Calculated properties

According to PBE+D3(BJ), TiZr2TaSe8 in C2/m has a shortest Se nearest-neighbour distance of 2.582 Å and a largest Se–ligand distance in the first coordination shell of 2.664 Å.
According to PBE, CoRu in R-3m (on the lattice of CoFe) has an average DOS within approximately ±0.2 eV of the Fermi level of 1.138 states/eV per atom, a mean carrier speed at the Fermi energy of 4.745 10⁵ m/s and a maximum atom-resolved spin moment of 0.008 μB.
At the SevenNet-0+D3(BJ) (machine-learned potential) level, Bi3SbTe6 in R3m shows a formation energy of -0.23 eV/atom.
At the LDA level, ordered Ge₀.₁₂₅Si₀.₈₇₅ in P4̄3m (ε_biax = -1.5% in the (001) plane) shows a mean atomic volume of 19.7 A^3/atom.
According to r²SCAN, YSc₂BN₄ in I4/mmm has a mean atomic volume of 11.6 A^3/atom.
At the PBE level, ZrV3Si4 in Pm shows an average DOS within approximately ±0.2 eV of the Fermi level of 0.789 states/eV per atom.
According to PET-MAD-S 1.6 (machine-learned potential), ordered NbAs₀.₅P₀.₅ in P1 has an isotropic aggregate V_S of 3.597 km/s and a θ_D^el of 465.1 K.
According to PBEsol, Ga₃NO₃ in P6₃/m (ε_biax = +1% in the (0001) plane) has an out-of-plane strain normal to (0001) of -0.651 %.
At the PET-MAD-S 1.6 (machine-learned potential) level, Lu₆ZnInC₂ in P4/mmm (remark: without LO-TO splitting) shows a highest phonon wavenumber at q = 0 (without LO–TO splitting) of 525 cm⁻¹.
At the PBEsol+D3 level, ordered Mg₀.₅Zn₀.₅O in P3m1 (ε_biax = +1% in the (0001) plane) shows a mean atomic volume of 11.8 A^3/atom.
According to WC, α-LiGaO₂ (ε = -1.5% along [0001], all other strain components zero) has a calculated minimum vertical band gap of 4.186 eV. As measured, unstrained LiGaO2 (Pna21) has a band gap of 5.2 eV.
According to PBE, HfSnTe₂Se₂ in C2 has a formation energy of -0.45 eV/atom.
At the PBE level, LiMg in P4/mmm (remark: doubtful) shows a mean carrier speed at the Fermi energy of 9.123 10⁵ m/s.
According to PBEsol, CrCo2Al in Fm-3m (+1.5% biaxial strain in the (111) plane, other dimensions held) has an average DOS within approximately ±0.2 eV of the Fermi level of 0.990 states/eV per atom, a mean carrier speed at the Fermi energy of 1.250 10⁵ m/s, a spin polarisation near the Fermi level of 99.11 %, a maximum atom-resolved spin moment of 1.516 μB and a ⟨σ_∥⟩ (tension positive) of 7.555 GPa.
According to HSE06@PBE, a free-standing 2D crystal of CdInAlS₄ (remark: doubtful) has a conduction band minimum below the vacuum level of 4.06 eV.
At the PBEsol level, ordered GeS₀.₅Te₀.₅ in Cm shows a shortest Ge nearest-neighbour distance of 2.498 Å and a largest Ge–ligand distance in the first coordination shell of 3.118 Å.